According to HSE06 at r2SCAN's lattice, N on O's site in Cu2O (Pn-3m) (charge -1, Td symmetry) has an average N–Cu bond length over 4 bonds to the defect N of 1.811 Å.